According to DFT (r2SCAN), Th$_3$RuTe$_2$ [C2/m] has a calculated energy band gap of 0.00 eV.

According to DFT (r2SCAN), Ag$_2$CdSiTe$_2$Se$_2$ [C2] has a calculated energy band gap of 1.11 eV.

According to DFT (r2SCAN), MgRh$_2$S$_4$ [Fd$\bar{3}$m] has a calculated energy band gap of 1.25 eV.

At the G0W0 with spin-orbit coupling level, Bi$_8$Sb$_7$PO$_{32}$ [P$\bar{1}$] shows a calculated energy band gap of 3.98 eV.

At the r²SCAN+rVV10 level, T′-lanthanum copper oxide shows a calculated energy band gap of 0.23 eV.

At the HSEsol level, Ga$_2$SnTe [I$\bar{4}$2d] shows a calculated energy band gap of 0.71 eV.

According to hybrid DFT (HSE06), CuMgInTe$_3$ [I$\bar{4}$2d] has a calculated energy band gap of 1.50 eV.

According to DFT (r2SCAN), LaCuW$_2$O$_8$ [P$\bar{1}$] has a calculated energy band gap of 1.50 eV.

At the B3LYP level, Ag$_{16}$BeAl$_8$B$_7$S$_{31}$F [P1] (NM calculation) shows a calculated energy band gap of 3.25 eV.

According to hybrid DFT (HSE06), Tb$_3$AuO$_6$ [P$\bar{1}$] (remark: 4f levels left out) has a calculated energy band gap of 3.52 eV.

At the r²SCANh level, CaAg$_2$Se$_2$ [P$\bar{3}$m1] shows a calculated energy band gap of 1.58 eV.

At the hybrid DFT (HSE06) level, Rb2Pb2Te3 [Pnma] shows a calculated energy band gap of 1.58 eV.